First-principles data

pristine rhodium (111) substrate, reacted MgCp2 (split into C5H5Mg (on Rh) and C5H5 (on Rh)), coverage 1.01 × 10¹⁴ cm⁻²
functional: r2SCAN on r2SCAN+rVV10 geometries
remark: other products may be lower
work function with the adsorbate: 4.57 eV

aqueous SiH(GeH3)(SiH3)-GeH3 + F⁻ reaction (Si–Ge cleavage, SiGe cluster model), 3 added explicit waters, c(etchant) = 1 mol/L, along the associative path
functional: ωB97M-V/SMD//B3LYP-D4
remark: this method missed its lab check; no saddle was found, so a constrained structure stands in for it
Gibbs energy of the second transition state relative to the separated reactants (Si-Ge breaks, 25 °C): 78.8 kJ/mol

V_O in TiN(001)/a-SiO2/TiN(001) with 1.7×10¹⁴ cm⁻² extra O, interface #2, 3.8 Å from the electrode's outermost atomic layer, in amorphous SiO2, CN = 2 (Si), 8.6×10¹³/cm²
functional: DFT-HSE06
remark: one site in one model
number of Bader electrons that the electrode gains from the defect: 0.03
shortest distance across the vacancy, Si-Si: 2.35 Å

monoclinic (P21/c) HfO2 with Lu on 6.25% of the cation sites and Ta on 6.25% of the cation sites, stress-free, one quasi-random Hf28Lu2Ta2O64 cell
functional: DFT-HSE06
remark: not checked against measurements
calculated band gap (counting any defect levels): 5.25 eV

gas-phase dissociative electron attachment e⁻ + Zr(MeCp)Me → ZrMe⁻ + MeCp
functional: B2GP-PLYP-D3(BJ)//ωB97X-D3(BJ)
remark: not checked against measurements; spin-contaminated
thermochemical threshold energy at 0 K: 4.10 eV

additional cadmium atom in the amorphous Al2O3 matrix, defect charge +2, ensemble average over cells
functional: HSE06 on r2SCAN geometries
remark: not checked against measurements; a learned potential made the glass; a lower path may be missing
barrier to migrate 10 Å from its lowest site: 3.35 eV

Ag substituting for Al at the Σ3 (112)[1-10] symmetric tilt grain boundary in CsCl-type NiAl, one solute atom per 0.80 nm²
functional: DFT-r2SCAN
remark: not checked against measurements
segregation energy from a substitutional site in bulk NiAl (negative if bound) (most stable site): -0.40 eV

the reaction SiH* → H* + Si* on Mo(110) precovered with 10.7 O per nm², 1.12 nm² cell
functional: rev-vdW-DF2
remark: this method missed its lab check on clean surfaces' barriers; the layer rearranges into a lower form than its reference; the layer has a lower arrangement that the search missed; the barrier may be far too high, as the path may not begin at the reactant's lowest pose; the layer rearranges into a higher form than its reference, and a lower one may exist; the saddle is mainly another motion than the bond's breaking
reverse activation barrier from the separately adsorbed products: 0.44 eV

wurtzite zinc oxide (P63mc, #186), cobalt-on-zinc substitution, ground-state configuration in each charge state
functional: DFT-HSE06
remark: not checked against measurements
lowest principal value of the elastic dipole (positive if it expands the crystal) (charge 0): 0.1 eV
middle principal value of the elastic dipole (positive if it expands the crystal) (charge 0): 0.2 eV
highest principal value of the elastic dipole (positive if it expands the crystal) (charge 0): 0.2 eV

gaseous Ta(NEtMe)3⁻, doublet, anion of: tris(ethylmethylamido)tantalum
functional: PBE0-D3(BJ)//ωB97X-D3(BJ)
remark: the ion is at best metastable
electronic energy of the quartet relative to the doublet: 0.27 eV

amorphous multicomponent oxide with In, Ga and Zn cations in a mole ratio of 1:1:2, O atom (bonded to 4 Zn at 1.94 to 2.01 Å), undefected host, quenched structure no. 3
functional: HSE06 on r2SCAN geometries
remark: such values missed their lab check; a learned potential made the glass; the sign means little, as η is near 1
quadrupole coupling C_Q of ¹⁷O: -1.82 MHz

Cl/Si(100)-(2×1) (1 ML, one Cl per dimer atom), C atom (in C11H13Hf; bonded to 3 H and Hf) of reacted HfCp2Me2 (split into C11H13ClHf (with Cl from the slab, with no bond to the surface) and CH3 (on Si)), coverage 0.85 × 10¹⁴ cm⁻²
functional: HSE06 ΔSCF on r2SCAN+rVV10 geometries
remark: its lab check passed, but had no case like this; other products may be lower
core-level C 1s binding energy (from the vacuum level of the adsorbate-free surface, calibrated to one measured line): 288.13 eV

clean mixed-dimer InP(001)-(2×4) surface, neutral Ga atom on In's site, cell cross-section 2.77 nm² parallel to the surface
functional: HSE06-D3(BJ)//r2SCAN+rVV10
remark: r2SCAN+rVV10 missed its lab check
segregation energy from the sixth atomic layer to the top atomic layer (negative if favourable): 0.33 eV
segregation energy from the sixth atomic layer to the second atomic layer (a fourfold site next to one cation) (negative if favourable): 0.17 eV
segregation energy from the sixth atomic layer to the second atomic layer (a fourfold site next to two cations) (negative if favourable): 0.25 eV
segregation energy from the sixth atomic layer to the second atomic layer (a threefold site next to one cation) (negative if favourable): 0.21 eV
segregation energy from the sixth atomic layer to the fourth atomic layer (negative if favourable): -0.07 eV

aqueous equilibrium C6H7NO6²⁻ ⇌ C6H6NO6³⁻ + H⁺, ligand, in any protonation state: nitrilotriacetate
functional: LC-ωPBE-D3(BJ)/SMD//B3LYP-D4 with no outer waters and a literature proton hydration energy
remark: the same calculation in ωB97M-V/SMD missed its lab check; the method's mean absolute error on like measurements is 3.8 log units
pKa at 25 °C: 18.2

Si-C bond-breaking step in wet etching of low-k OSG (modeled by the Si(OH)3-CH3 cluster) by aqueous F⁻, 3 added explicit waters, c(etchant) = 1 mol/L, along the associative path
functional: ωB97M-V/C-PCM//B3LYP-D4
remark: this method missed its lab check
Gibbs energy of the reactant complex relative to the separated reactants (25 °C): 1.1 kJ/mol
Gibbs energy of the first transition state relative to the separated reactants (Si-F forms, 25 °C): 52.4 kJ/mol
Gibbs energy of the intermediate relative to the separated reactants (adduct, 25 °C): 40.9 kJ/mol
Gibbs energy of the second transition state relative to the separated reactants (Si-C breaks and H transfer, 25 °C): 150.0 kJ/mol
Gibbs energy of the product complex relative to the separated reactants (25 °C): -63.2 kJ/mol

H_i point defect near the interface of a-HfO2 on a-Al2O3, 0.3 Å from interface 2 in a-Al2O3, bonded to 1 O for q = +1 and to 2 Hf for q = -1
functional: DFT-r2SCAN
remark: one site in one model; shallow levels aren't counted; its depth differs with its charge
stable charge with the Fermi level at the VBM of amorphous HfO2: 1 e
stable charge with the Fermi level at the CBM of amorphous HfO2: -1 e